Computed values

[HSE06 at r²SCAN's lattice] monoclinic HfO2 [P21/c], Zr on Hf's site next to interstitial H, charge -1, C1 symmetry: minimum H-Hf bond distance at the defect site = 2.009 Å
[DD-RSH-CAM] 2H-MoS2 [P6_3/mmc, hexagonal], antimony replacing molybdenum (remark: a less sure level; this method missed its lab check): transition level ε(0/-1) measured from the VBM = 0.25 eV, transition level ε(0/-1) measured down from the CBM = 1.22 eV
[HSE06 ΔSCF on r²SCAN+rVV10 geometries] amorphous SiO2 with 4.1 Si-CH3 groups/nm², C atom (in a molecule with no bond to the surface; bonded to N and 2 C) of intact adsorbed aniline, at a coverage of 0.69/nm² (remark: not checked against measurements; one small patch, and a learned potential made the glass): C 1s core-electron binding energy shift (ΔCEBE) relative to C bonded to N and 2 C in an isolated aniline molecule = -1.25 eV
[rev-vdW-DF2 with HSE06 band edges] C [Fd-3m, cubic], selenium at a substitutional site, each chemical potential set to the energy per atom of the pure element (remark: not converged with the cell's size; not checked against measurements): formation energy with the Fermi level at midgap = 13.44 eV, equilibrium charge state for a mid-gap Fermi level = 1 e
[r²SCAN-D4//ωB97X-D3(BJ)] gas-phase dissociative electron attachment e⁻ + SiMe(NHMe) → Si(NHMe)⁻ + CH3 (remark: not checked against measurements; a ground state's spin is unsure): thermochemical threshold at 0 K = 2.66 eV
[rev-vdW-DF2 on r²SCAN+rVV10 geometries] isolated Al atom on suspended pristine bilayer SiO2 (hexagonal) (remark: the same calculation in r2SCAN+rVV10 missed its lab check): binding energy at the most stable site, relative to the free atom (positive = bound) = 0.19 eV, saddle-point energy for permeation relative to the free atom = 0.85 eV
[harmonic transition-state theory on optB88-vdW//rev-vdW-DF2] elementary step Ti(CH3CH(CH2)CH3)I3* → Ti(CH3C(CH2)CH3)I3* + H* over Al3Ti(110) with Al termination (remark: the same calculation in rev-vdW-DF2 missed its lab check on barriers; further bonds break past the saddle): log10(kf/s⁻¹) at 200 °C = 2.4, log10(kf/s⁻¹) at 300 °C = 4.4, log10(kf/s⁻¹) at 400 °C = 5.7, log10(k_rev/s⁻¹) at 300 °C, per site at unit coverages = 7.5
[PBEsol] Ag at the Σ9 (111)/(-1-15) asymmetric [1-10] tilt boundary of an fcc Cu bicrystal, one solute per 1.00 nm² of boundary area (remark: only its sign in r2SCAN was checked against measurements): free-surface minus interface segregation energy per solute atom (Rice-Wang, negative = embrittling), with the most stable site on either fracture surface = -0.28 eV
[harmonic transition-state theory on optB88-vdW//rev-vdW-DF2] the reaction SiF2* → SiF* + F* on Si-terminated C54-TiSi2(111) (remark: the same calculation in rev-vdW-DF2 missed its lab check on barriers; the surface itself rearranges): log10(kf/s⁻¹) at 200 °C = 2.5, log10(kf/s⁻¹) at 300 °C = 4.2, log10(kf/s⁻¹) at 400 °C = 5.3, log10(k_rev/s⁻¹) at 300 °C, per site at unit coverages = 8.8, common logarithm of the reaction probability per molecule striking the surface from the gas at 300 °C = 0.0
[HSE06] Si, diffusion of interstitial argon, path: the lowest for long-range travel, charge 0 (remark: a rival form or path lies close; the same calculation in r2SCAN missed its lab check): migration volume (positive if pressure raises the barrier) = -0.1 Å^3, ∂Em/∂ε_biax in the (001) plane, tensile strain positive = 1 meV/%, (∂Em/∂ε)_min over orientations, uniaxial stress along [110], tension positive = -77 meV/%, (∂Em/∂ε)_max over orientations, uniaxial stress along [110], tension positive = 78 meV/%
[ωB97X-D3(BJ)] transition state of the gas-phase protolysis Ni(CH2CHCH2)Cp + HI → Ni(CH2CHCH2)I + CpH, via the spin-singlet route: distance between the Ni and C atoms of the bond being broken = 2.11 Å, Ni-C Mayer bond order (breaking bond) = 1.78, distance between the H and I atoms of the bond being broken = 2.01 Å, H-I Mayer bond order (breaking bond) = 0.49, interatomic distance R(Ni-I) of the incipient bond = 3.75 Å, MBO of the forming Ni–I bond = 0.07
[r²SCAN ΔSCF on HSE06 geometries] SiO2 film on the Si(001) substrate in model 2, O atom (bonded to 2 Si at 1.62 Å with an angle of 124°; 3.3 Å from the defect's centre; 5.0 Å into the amorphous SiO2 from the interface) at an O vacancy (charge 0; 5.2 Å into the amorphous SiO2 from the interface) in a stack (remark: atoms' shifts narrowly missed their lab check; one small model of the interface): defect-induced shift in the O 1s binding energy of the same atom = 0.06 eV
[r2SCAN] a-In-Zn-O (In:Zn = 5:1) containing an O_i defect, peroxo species when q = 0, r(O–In) = 2.12, 2.19 Å and, for the partner atom, r(O′–In) = 2.18, 2.42 Å (remark: a learned potential made the glass; not checked against measurements, and a related check on crystals missed; one site in one model): transition level ε(0/-2) measured from the VBM = 0.75 eV
[r2SCAN] Cl on a Ni site at the Σ7 (321)[-111] symmetric tilt grain boundary of CsCl-structured NiAl, substitutional at a Ni site 0.4 Å from the GB plane, one solute per 0.92 nm² (remark: not checked against measurements; the solute relaxes over 1 Å off that site): energy of the segregated solute minus that of the solute on a substitutional site in bulk NiAl = -1.58 eV
[rev-vdW-DF2] B in place of one Si atom in the top plane of the Si-terminated PtSi(011) surface, axes b < a < c (remark: this method missed its lab check on pure metals): formation energy of substitutional B at the Si site relative to BH3(g) − 3/2 H2(g) and Si(s) = 0.15 eV, energy change on moving the impurity to this site from an equivalent site 5.1 Å below the surface = -0.16 eV
[r²SCAN-D4//ωB97X-D3(BJ)] unimolecular decomposition of TaOBr(g) to TaO(g) and Br(g) (remark: not checked against measurements; a ground state's spin is unsure): 0 K bond dissociation energy = 4.03 eV
[RPBE on rescaled r²SCAN geometries] MoSi2 [I4/mmm, tetragonal], freestanding [100]-oriented nanowire, 1.26 nm in diameter,, 30 atoms per unit cell, composition Mo10Si20: N(EF) = 0.403 states/(eV atom)
[rev-vdW-DF2//r²SCAN+rVV10] SiMe3(NHSiMe3) adsorbed on bare amorphous InGaZnO4, associative (non-dissociative) adsorption at 0.86 nm⁻² (remark: not checked against measurements; one small patch, and a learned potential made the glass; a bond of the surface opens): adsorbate binding energy Eb (more negative = stronger binding) = -1.89 eV
[HSE06] F_O in amorphous In-Ga-Zn-O (In:Ga:Zn = 1:2:1), fourfold oxygen site, bonds before substitution 1.84 and 1.93 Å to Ga, 2.10 Å to In and 2.30 Å to Zn, εF at the CBM, ½F2 and ½O2 as references (remark: a learned potential made the glass; not checked against measurements; one site in one model): defect formation energy E^f[X^q] for q = +1 = -0.44 eV, defect formation energy E^f[X^q] for q = -1 = 0.18 eV
[rev-vdW-DF2//r²SCAN+rVV10] HF/fluorinated α-Al2O3(0001), θ(HF) = 1.5 nm⁻², bridging F before adsorption 15.3 nm⁻², reaction HF(g) → HF(surface, split or whole), simulation cell with a 1.37 nm² cross-section parallel to the surface (remark: not checked against measurements; a rebuilt layer, which a real surface needn't reach): integral reaction energy at this coverage, averaged from zero coverage = -0.50 eV, mean ΔE_rxn from 0.7 nm⁻² up to this coverage = -0.89 eV
[r²SCAN-D4/SMD//B3LYP-D4 with no outer waters] [Fe(H2O)6]³⁺(aq) + C3H6NO3⁻(aq) ⇌ [Fe(C3H6NO3)(H2O)4]²⁺(aq) + 2 H2O, ligand, in any protonation state: L-serinate (remark: the same calculation in ωB97M-V/SMD missed its lab check; the method's mean absolute error on like measurements is 8.8 log units): common logarithm of the equilibrium binding constant at 25 °C = 28.5
[scalar-relativistic CCSD(T)] free pair of neutral fluorine and antimony atoms, pair energy minus the sum of the isolated-atom energies, lowest state found (remark: not checked against measurements): energy relative to the separated atoms at R = 1.1 Å = 43.66 eV, energy relative to the separated atoms at R = 1.2 Å = 24.04 eV, energy relative to the separated atoms at R = 1.3 Å = 12.02 eV, energy relative to the separated atoms at R = 1.4 Å = 4.793 eV, energy relative to the separated atoms at R = 1.5 Å = 0.525 eV, energy relative to the separated atoms at R = 1.6 Å = -1.915 eV
[r2SCAN] the Ni adatom on Ni-terminated δ-Ni2Si(100), ideal cut, lowest-energy termination (remark: this method missed its lab check on pure metals' adatoms; a lower path may exist): hopping barrier across [010] = 1.45 eV, E_f + Em, diffusion ⊥ [010], stoichiometric, 300 °C = 1.84 eV
[B2GP-PLYP-D3(BJ)//ωB97X-D3(BJ)] gas-phase dissociative electron attachment e⁻ + GeMe2Et → GeMeEt + CH3⁻ (remark: not checked against measurements): thermochemical threshold at 0 K = 2.10 eV
[LAK + Landauer transport] Mo guest atoms at the symmetric (11-24)[1-100] tilt boundary of hcp Ru, occupying Ru lattice sites, 1.55 solutes per nm² (remark: the same calculation in r2SCAN missed its lab check on pure metals' clean boundaries; may not be converged): increase in resistance-area product over the clean boundary = -0.002 fΩ m², specific resistance = 0.747 fΩ m², ⟨R⟩, average electron reflection probability = 56.9 %, area-normalised Landauer conductance, G/A = 0.7614 ×10¹⁵ S/m²
[optB88-vdW//rev-vdW-DF2] surface reaction CH3C(C)CH2_ads → CH3C(C)CH_ads + H_ads on single-crystal Ir(111) (remark: the same calculation in rev-vdW-DF2 missed its lab check): activation energy from the adsorbed reactant = 0.79 eV
[HSE06] wurtzite GaN with Zn on 8.33% of the cation sites and O on 8.33% of the anion sites, stress-free, one quasi-random Ga44Zn4N44O4 cell (remark: not checked against measurements): clamped static relative permittivity perpendicular to the c axis = 9.36, static dielectric tensor component ε33 at fixed strain = 10.42
[optB88-vdW//rev-vdW-DF2] the reaction EtCpH* → (EtCp)* + H* on Si-terminated NiSi2(111), EtCpH: 1-ethylcyclopentadiene (remark: the same calculation in rev-vdW-DF2 missed its lab check): activation energy from the adsorbed reactant = 1.08 eV, TS energy vs. gas-phase reactant = -0.43 eV
[RPBE on r²SCAN geometries] excess Pt atom in non-crystalline Pd78Cu6Si16, largest interstitial voids as initial sites, relaxed, arithmetic mean over sites (remark: the same calculation in r2SCAN missed its lab check; a learned potential made the glass; other atoms move most in some hops; single hops understate the barrier to diffusion): energy barrier of the most facile single hop = 0.71 eV
[r²SCAN-D4//ωB97X-D3(BJ)] the gas-phase dissociative ionization e⁻ + Ru(allyl)Cl(CO)3 → RuCl(CO)3 + allyl⁺ + 2 e⁻ (remark: not checked against measurements): thermochemical threshold at 0 K = 10.77 eV
[ωB97M-V//ωB97X-D3(BJ)] gaseous SnMe3(NMe2), name: (dimethylamido)trimethyltin: change in cation energy upon geometry optimization from the neutral structure = -0.61 eV
[rev-vdW-DF2//r²SCAN+rVV10] H-covered Pt(111) at a coverage of 15.0 H atoms/nm², starting from the clean surface, reaction 1/2 H2(g) → H(surface), simulation cell with a 0.80 nm² cross-section parallel to the surface (remark: r2SCAN+rVV10 missed its lab check; a rebuilt layer, which a real surface needn't reach; r2SCAN+rVV10's magnetism here may be an artefact): integral reaction energy at this coverage, averaged from zero coverage = -0.39 eV, mean ΔE_rxn from 11.2 nm⁻² up to this coverage = -0.34 eV